Computed values

Methoxo(methyl)bis(methylcyclopentadienyl)hafnium adsorbed on amorphous MoO<sub>3</sub> surface bearing 4.1 OH groups per square nanometer, a model of the native oxide on Mo metal (slab cell with a surface area of 1.46 nm²) was studied in transition-state theory on rev-vdW-DF2//r2SCAN+rVV10 (remark: not checked against measurements; a lower, reacted state exists; an electron probably moves on adsorption; one patch of a glass that a learned potential made), where its Arrhenius activation energy of molecular desorption (250 °C) equals 0.85 eV, its log10 of the rate constant of molecular desorption in s⁻¹ (150 °C) equals 9.0, its log10 of the rate constant of molecular desorption in s⁻¹ (250 °C) equals 10.9, its log10 of the rate constant of molecular desorption in s⁻¹ (350 °C) equals 12.2 and its log10 of the rate constant of molecular desorption in s⁻¹ (450 °C) equals 13.2.
polar o-phase (Pca21) Hf<sub>0.5</sub>Zr<sub>0.5</sub>O<sub>2</sub>(001) with RuAl(110) top and bottom contacts shorted together (8 cation planes thick, ordered alloy, CsCl-type RuAl strained to fit the film, abrupt single-domain model, polarization counted from cubic fluorite, planes counted from the interface that the polarization points away from) was studied in r2SCAN+rVV10 (remark: not checked against measurements), where its mean cation Bader charge in cation plane 1 equals 2.49 e, its mean cation Bader charge in cation plane 2 equals 2.67 e, its mean cation Bader charge in cation plane 3 equals 2.67 e, its mean cation Bader charge in cation plane 4 equals 2.67 e, its mean cation Bader charge in cation plane 5 equals 2.67 e and its mean cation Bader charge in cation plane 6 equals 2.67 e.
The reaction Y(CH3)2* + F* → Y vacancy + YF(CH3)2(g) at a top Y atom (originally bonded to 3 O and 3 F) on fluorinated Y<sub>2</sub>O<sub>3</sub>(111) surface of the bixbyite phase at a F coverage of 3.1 nm⁻² (A = 1.94 nm² per surface cell) was studied in RPBE//r2SCAN+rVV10 (remark: not checked against measurements; a state may be metastable), where its desorption energy of the etch product equals 5.20 eV.
Within DLPNO-CCSD(T)/CBS//B3LYP-D4 plus ωB97M-V/SMD solvation, the aqueous reaction H2O + Si(OH)2(NHSiH3)(OP(O)(OH)2) → SiH3(NH2) + Si(OH)3(OP(O)(OH)2) (undissociated molecules at 1 mol/L in pure water, no explicit solvent) (remark: checked against only a few measurements) is found to have a Gibbs energy of reaction at 25 °C of -34.0 kJ/mol.
Within rev-vdW-DF2, Sc(Me-amd)3 adsorbed on Al/Sc-terminated Al3Sc(111) (Me-amd: N,N'-dimethylacetamidinate) is found to have a shortest bond from adsorbate Sc to surface Al of 2.97 Å, a shortest bond from adsorbate Sc to surface Sc of 3.54 Å, a shortest bond from adsorbate N to surface Sc of 2.29 Å, a shortest bond from adsorbate N to surface Al of 2.04 Å, a longest Sc-N bond length within the adsorbate of 2.44 Å and a longest C-N bond length within the adsorbate of 1.48 Å.
An oxygen vacancy defect (VO) in monoclinic hafnium oxide (No. 14) (charge -2, spin 1, on the O site with 4 Hf at a mean 2.20 Å, about C1 symmetry, nucleus: Hf with 6 O at 2.10 to 2.26 Å, with the most spin) was studied in r2SCAN on HSE06 geometries (remark: hardly checked against measurements for such a metal; the ground state is unsure; the orbital term is left out, and may be large; the isotropic part lacks core polarization), where its isotropic ¹⁷⁷Hf hyperfine coupling a equals 22.5 MHz and its axial ¹⁷⁷Hf hyperfine coupling b (A∥ = a + 2b) equals -2.73 MHz.
Within HISS, self-trapped holes (a peroxide at charge +2) in amorphous In-Ga-Zn oxide (In:Ga:Zn = 2:1:1) (on atoms within a few Å of an O site at the top of the valence band, originally bonded to Zn at 1.92 Å, Zn at 1.98 Å, Zn at 2.09 Å, In at 2.13 Å) (remark: a learned potential made the glass; not checked against measurements, and a related check on crystals missed; a single hole may be bound too weakly; one site in one model) is found to have a transition level below conduction band (+2/+1) of 1.61 eV, a transition level below conduction band (+1/0) of 2.31 eV, a transition level above valence band (+2/+1) of 1.78 eV and a transition level above valence band (+1/0) of 1.08 eV.
Within transition-state theory on rev-vdW-DF2//r2SCAN+rVV10 (no better than guessing on published processes), the initial uptake of HfCl4 after the inhibitor trimethoxy(propyl)silane (100 Pa; a full layer wherever it stays) on bare Cu(111) versus amorphous TiO2 with 4.1 OH per nm² (precursor at 10 Pa) (remark: this method missed its lab check on sticking probabilities; first steps on ideal surfaces, not a film's selectivity; one patch of a glass that a learned potential made; the limits are for a further step that takes 1 s or no time; this approach missed its lab check on selectivity; uptake on TiO2 is rough) is found to have a lower limit of log10 of the uptake rate on Cu(111) over that on TiO2 (150 °C) of -7.4, a lower limit of log10 of the uptake rate on Cu(111) over that on TiO2 (250 °C) of -8.2, a upper limit of log10 of the uptake rate on Cu(111) over that on TiO2 (150 °C) of 2.8 and a upper limit of log10 of the uptake rate on Cu(111) over that on TiO2 (250 °C) of 3.3.
The carbon–vacancy pair (CSi–VSi) in Si (silicon) (charge -2, atom: Si with 1 C at 1.86 Å and 3 Si at 2.37 to 2.41 Å, 1.9 Å from the defect) was studied in PBEsol ΔSCF on r2SCAN geometries (remark: such values missed their lab check; the ground state's spin is unsure; one k-point can split like atoms by about 0.3 eV; the frozen core may make Si's shifts 10 to 20% too large), where its core-level Si 2p binding-energy shift (relative to the perfect crystal) equals -0.27 eV.
Within r²SCAN, the Al-terminated θ-CuAl2(110) / 4 atomic planes of bcc Mo(110) / Al-terminated θ-CuAl2(110) junction (stack listed bottom to top, 5:15:5 surface unit cells, maximum strain 3.6%, twist between close-packed rows of successive crystals 2° then 2°) (remark: this method missed its lab check; an idealized interface) is found to have a work of adhesion (between the Mo and the upper CuAl2) of 3.12 J/m².
the nitrogen–zinc neutral-atom pair in isolation (lowest electronic state found, relative to the separated-atom limit) was studied in scalar-relativistic r2SCAN (remark: not checked against measurements), where its interaction energy (0.4 Å apart) equals 840.9 eV, its interaction energy (0.45 Å apart) equals 588.0 eV, its interaction energy (0.5 Å apart) equals 417.8 eV, its interaction energy (0.6 Å apart) equals 223.5 eV, its interaction energy (0.7 Å apart) equals 128.2 eV and its interaction energy (0.8 Å apart) equals 77.16 eV.
The reaction OH* + EtOH → OEt* + H2O (EtOH = ethanol) on amorphous Al2O3 with 7.2 OH per nm² (1.11 nm² cell, gas at 10 Pa) was studied in transition-state theory on ωB97M-V//r2SCAN+rVV10 (remark: r2SCAN+rVV10 missed its lab check on sticking probabilities; one patch of a glass that a learned potential made; the slab has a lower form), where its log10 of the net rate per site in s⁻¹, ignoring competing reactions (150 °C) equals 1.2, its log10 of the net rate per site in s⁻¹, ignoring competing reactions (250 °C) equals 1.2, its log10 of the net rate per site in s⁻¹, ignoring competing reactions (350 °C) equals 1.0 and its log10 of the net rate per site in s⁻¹, ignoring competing reactions (450 °C) equals 0.9.
Within r²SCAN, a Zn atom (bonded to 4 O; 2.03 Å from the defect) at an O vacancy (charge +2; the missing O was bonded to 1 In, 1 Ga and 1 Zn; nearest metals Zn at 2.0 Å, In at 2.3 Å, Ga at 2.5 Å, Zn at 3.1 Å and In at 3.3 Å) in amorphous InGaZnO4 (cooled at 270 K/ps) (remark: such values missed their lab check; a learned potential made the glass) is found to have a quadrupole coupling C_Q of ⁶⁷Zn of 46.6 MHz and a field-gradient asymmetry η of 0.18.
CH<sub>2</sub>CH* → CH<sub>2</sub>C* + H* on the Si-terminated (10-11) surface of hexagonal MoSi<sub>2</sub> was studied in harmonic transition-state theory on r2SCAN+rVV10//rev-vdW-DF2 (remark: the same calculation in rev-vdW-DF2 missed its lab check on barriers), where its log10 of the forward rate constant in s⁻¹ (200 °C) equals 2.1, its log10 of the forward rate constant in s⁻¹ (300 °C) equals 4.0, its log10 of the forward rate constant in s⁻¹ (400 °C) equals 5.4 and its log10 of the backward rate constant in s⁻¹ (300 °C, per site at unit coverages) equals 2.9.
Within transition-state theory on r2SCAN+rVV10, the reaction Si-O + HCl → Si-Cl + H-O of one molecule with one Si-O bond in amorphous Si<sub>36</sub>O<sub>75</sub>H<sub>6</sub> cell representing SiO<sub>2</sub> with one OH per six silicon atoms (one typical bond, r = 1.6 Å, θ(Si–O–Si) = 150°, nearest neighbors of attacked Si: 4 O, of leaving O: 2 Si) (remark: not checked against measurements; the glass is a bond-switching model; no tunnelling or back reaction) is found to have a log10 of the prefactor in s⁻¹ (including the zero-point term, 25 °C) of 10.6, a log10 of the rate constant in s⁻¹ (once the molecule is beside the bond, 400 °C) of -4.7, a log10 of the rate per bond in s⁻¹ (in equilibrium with the gas at 1 bar, 400 °C) of -8.3, a log10 of the prefactor in s⁻¹ (including the zero-point term, 400 °C) of 10.9, a log10 of the rate constant in s⁻¹ (once the molecule is beside the bond, 900 °C) of 2.0 and a log10 of the rate per bond in s⁻¹ (in equilibrium with the gas at 1 bar, 900 °C) of -2.6.
A suspended (0001)-oriented film, 0.44 nm in thickness, of hexagonal NbSi<sub>2</sub> (niobium disilicide) (No. 180) (2-monolayer film, J ∥ [10-10], 300 K) was studied in RPBE on rescaled r2SCAN geometries (remark: not checked against measurements), where its ballistic conductance per width (Fermi level shifted by -0.2 eV) equals 3.84 G₀/nm, its ballistic conductance per width (Fermi level shifted by -0.1 eV) equals 4.32 G₀/nm, its ballistic conductance per width (Fermi level shifted by +0.1 eV) equals 4.43 G₀/nm and its ballistic conductance per width (Fermi level shifted by +0.2 eV) equals 3.76 G₀/nm.